Computed values

Within r2SCAN+rVV10, the reaction Si-C + HBr → Si-Br + H-C of one molecule with one Si-C bond in hydrogenated amorphous silicon carbonitride (SiCN:H) with 39% H (modelled as Si36N22C28H54) (at one 1.89 Å bond picked for a low transition state, with the attacked Si bonded to 1 H, 2 N and 1 C, and the leaving C to 1 H and 3 Si at angles of 99°, 112° and 124° to the bond, with the molecule beside it, before it reacts) (remark: the glass is a bond-switching model) is found to have a Bader charge on the attacked Si atom of 2.89 e, a Bader effective charge of the departing C atom of -2.06 e, a net atomic charge of the molecule's Br from Bader analysis of -0.24 e and a QTAIM charge of the transferred H atom of 0.19 e.

The reaction Si-O + HF → Si-F + H-O of one molecule with one Si-O bond in H-free amorphous silicon oxycarbide with 9 at.% C (Si$_{42}$C$_{10}$O$_{64}$ model) (at one 1.61 Å bond picked as typical, with the attacked Si bonded to 4 O, and the leaving O to 2 Si at an angle of 122° to the bond, at the transition state) was studied in r2SCAN+rVV10 (remark: the glass is a bond-switching model; the attacked bond doesn't fully break), where its Bader charge on the attacked Si atom equals 3.26 e, its Bader effective charge of the departing O atom equals -1.57 e, its net atomic charge of the molecule's F from Bader analysis equals -0.80 e and its QTAIM charge of the transferred H atom equals 0.70 e.

Within r2SCAN+rVV10, the reaction Si-O + H2 → Si-H + H-O of one molecule with one Si-O bond in organosilicate glass (SiCOH) with CH2 as a quarter of its bridges (modelled as Si32C16O48H32) (at one 1.62 Å bond picked as typical, with the attacked Si bonded to 3 O and 1 C, and the leaving O to 2 Si at an angle of 138° to the bond, in the product) (remark: the glass is a bond-switching model) is found to have a Bader charge on the attacked Si atom of 3.02 e, a Bader effective charge of the departing O atom of -1.49 e, a partial charge (Bader) on the attacking H of the molecule of -0.68 e and a QTAIM charge of the transferred H atom of 0.65 e.

Within r2SCAN+rVV10, the reaction Si-N + HF → Si-F + H-N of one molecule with one Si-N bond in Si$_4$O$_5$N$_2$ in the amorphous state (at one 1.84 Å bond picked for a low product, with the attacked Si bonded to 3 O and 1 N, and the leaving N to 3 Si at angles of 110° and 142° to the bond, before the molecule comes) (remark: a learned potential made the glass) is found to have a Bader charge on the attacked Si atom of 3.19 e and a Bader effective charge of the departing N atom of -2.26 e.

Within r2SCAN+rVV10, the reaction Si-CH3 + NH3 → Si-NH2 + CH4 of one molecule with one Si-CH3 bond in organosilicate glass (SiCOH) with CH3/Si = 2/3 (Si$_{27}$C$_{18}$O$_{45}$H$_{54}$ model) (at one 1.83 Å bond picked as typical, with the attacked Si bonded to 3 O and 1 C, and the leaving C to 3 H and 1 Si at angles of 108°, 111° and 113° to the bond, in the product) (remark: the glass is a bond-switching model) is found to have a Bader charge on the attacked Si atom of 3.23 e and a net atomic charge of the molecule's N from Bader analysis of -1.65 e.

Within r2SCAN+rVV10, the reaction Si-O + H2 → Si-H + H-O of one molecule with one Si-O bond in amorphous SiO$_2$ (OH/Si = 1/6, modeled as Si$_{36}$O$_{75}$H$_6$) (at one 1.62 Å bond picked as typical, with the attacked Si bonded to 4 O, and the leaving O to 2 Si at an angle of 131° to the bond, at the transition state) (remark: the glass is a bond-switching model) is found to have a Bader charge on the attacked Si atom of 3.21 e, a Bader effective charge of the departing O atom of -1.52 e, a partial charge (Bader) on the attacking H of the molecule of -0.60 e and a QTAIM charge of the transferred H atom of 0.56 e.

The reaction Si-C + NH3 → Si-NH2 + H-C of one molecule with one Si-C bond in hydrogenated amorphous silicon carbonitride (a-SiCN:H, 21 at.% H, Si$_{46}$N$_{32}$C$_{26}$H$_{28}$ cell) (at one 1.88 Å bond picked as typical, with the attacked Si bonded to 2 N and 2 C, and the leaving C to 1 H and 3 Si at angles of 109°, 114° and 116° to the bond, at the transition state) was studied in r2SCAN+rVV10 (remark: the glass is a bond-switching model), where its Bader charge on the attacked Si atom equals 3.00 e, its Bader effective charge of the departing C atom equals -1.77 e, its net atomic charge of the molecule's N from Bader analysis equals -1.52 e and its QTAIM charge of the transferred H atom equals 0.38 e.

Within r2SCAN+rVV10, the reaction Si-Si + H2 → Si-H + H-Si of one molecule with one Si-Si bond in hydrogenated amorphous silicon carbide (SiC:H) with 42% H (modelled as Si40C44H60) (at one 2.29 Å bond picked for a low transition state, with the attacked Si bonded to 2 C and 2 Si, and the leaving Si to 1 H, 2 C and 1 Si at angles of 94°, 107° and 116° to the bond, in the product) (remark: the glass is a bond-switching model; other bonds change too) is found to have a Bader charge on the attacked Si atom of 1.72 e, a Bader effective charge of the departing Si atom of 2.57 e, a partial charge (Bader) on the attacking H of the molecule of -0.72 e and a QTAIM charge of the transferred H atom of -0.65 e.

Within r2SCAN+rVV10, the reaction Si-O + HF → Si-F + H-O of one molecule with one Si-O bond in OSG (SiCOH) with one methyl group per three Si atoms (modeled as Si$_{30}$C$_{10}$O$_{55}$H$_{30}$) (at one 1.6 Å bond picked as typical, with the attacked Si bonded to 4 O, and the leaving O to 2 Si at an angle of 164° to the bond, in the product) (remark: the glass is a bond-switching model) is found to have a Bader charge on the attacked Si atom of 3.28 e, a Bader effective charge of the departing O atom of -1.44 e, a net atomic charge of the molecule's F from Bader analysis of -0.86 e and a QTAIM charge of the transferred H atom of 0.63 e.

Within r2SCAN+rVV10, the reaction Si-O + HF → Si-F + H-O of one molecule with one Si-O bond in Si$_2$N$_2$O in the amorphous state (at one 1.68 Å bond picked for a low product, with the attacked Si bonded to 3 O and 1 N, and the leaving O to 2 Si at an angle of 89° to the bond, before the molecule comes) (remark: a learned potential made the glass) is found to have a Bader charge on the attacked Si atom of 3.18 e and a Bader effective charge of the departing O atom of -1.63 e.

Within r2SCAN+rVV10, the reaction Si-C + H2O → Si-OH + H-C of one molecule with one Si-C bond in amorphous SiOCN with 11% H (modelled as Si40O40N18C10H14) (at one 1.98 Å bond picked for a low transition state, with the attacked Si bonded to 3 O and 1 C, and the leaving C to 2 H and 2 Si at angles of 101°, 102° and 140° to the bond, in the product) (remark: the glass is a bond-switching model) is found to have a Bader charge on the attacked Si atom of 3.25 e, a Bader effective charge of the departing C atom of -0.75 e, a net atomic charge of the molecule's O from Bader analysis of -1.44 e and a QTAIM charge of the transferred H atom of 0.09 e.

The reaction Si-CH3 + H2O → Si-OH + CH4 of one molecule with one Si-CH3 bond in organosilica glass (SiCOH) with equimolar CH3 and Si (model composition Si$_{22}$C$_{22}$O$_{33}$H$_{66}$) (at one 1.84 Å bond picked as typical, with the attacked Si bonded to 3 O and 1 C, and the leaving C to 3 H and 1 Si at angles of 109°, 111° and 113° to the bond, with the molecule beside it, before it reacts) was studied in r2SCAN+rVV10 (remark: the glass is a bond-switching model), where its Bader charge on the attacked Si atom equals 3.15 e, its Bader effective charge of the departing C atom equals -0.80 e, its net atomic charge of the molecule's O from Bader analysis equals -1.31 e and its QTAIM charge of the transferred H atom equals 0.64 e.

Within r2SCAN+rVV10, the reaction Si-H + H2O → Si-OH + H2 of one molecule with one Si-H bond in a-Si:H supercell of composition H$_{12}$Si$_{108}$ (hydrogen atomic fraction 10%) (at one 1.5 Å bond picked for a low transition state, with the attacked Si bonded to H at 1.50, Si at 2.32, Si at 2.37 and Si at 2.38 Å, and the leaving H to 1 Si, before the molecule comes) (remark: a learned potential made the glass) is found to have a Bader charge on the attacked Si atom of 0.62 e and a Bader effective charge of the departing H atom of -0.62 e.

The reaction Si-O + H2O → Si-OH + H-O of one molecule with one Si-O bond in Na$_2$Si$_2$O$_5$ in the amorphous state (at one 1.56 Å bond picked as typical, with the attacked Si bonded to 4 O, and the leaving O to 1 Si and 3 Na at angles of 112°, 113° and 144° to the bond, in the product) was studied in r2SCAN+rVV10 (remark: a learned potential made the glass; other bonds change too; the attacked bond doesn't fully break), where its Bader charge on the attacked Si atom equals 3.25 e, its Bader effective charge of the departing O atom equals -1.47 e, its net atomic charge of the molecule's O from Bader analysis equals -1.42 e and its QTAIM charge of the transferred H atom equals 0.62 e.

The reaction Si-F + H2 → Si-H + HF of one molecule with one Si-F bond in fluorinated silica glass (SiOF) at 7 at.% F (simulated as Si$_{36}$F$_8$O$_{68}$) (at one 1.59 Å bond picked for a low transition state, with the attacked Si bonded to F at 1.59, O at 1.61, O at 1.61 and O at 1.61 Å, and the leaving F to 1 Si, in the product) was studied in r2SCAN+rVV10 (remark: the glass is a bond-switching model), where its Bader charge on the attacked Si atom equals 3.11 e and its partial charge (Bader) on the attacking H of the molecule equals -0.65 e.

The reaction Si-O + H2 → Si-H + H-O of one molecule with one Si-O bond in SiO$_2$ in the amorphous state (at one 1.62 Å bond picked as typical, with the attacked Si bonded to 4 O, and the leaving O to 2 Si at an angle of 139° to the bond, before the molecule comes) was studied in r2SCAN+rVV10 (remark: a learned potential made the glass), where its Bader charge on the attacked Si atom equals 3.26 e and its Bader effective charge of the departing O atom equals -1.64 e.

The reaction Si-N + CH3OH → Si-OCH3 + H-N of one molecule with one Si-N bond in hydrogenated amorphous silicon nitride (SiN:H) with 20% H (modelled as Si44N62H26) (at one 1.76 Å bond picked as typical, with the attacked Si bonded to 4 N, and the leaving N to 1 H and 2 Si at angles of 103° and 121° to the bond, in the product) was studied in r2SCAN+rVV10 (remark: the glass is a bond-switching model; the attacked bond doesn't fully break), where its Bader charge on the attacked Si atom equals 3.10 e, its Bader effective charge of the departing N atom equals -1.79 e, its net atomic charge of the molecule's O from Bader analysis equals -1.37 e and its QTAIM charge of the transferred H atom equals 0.47 e.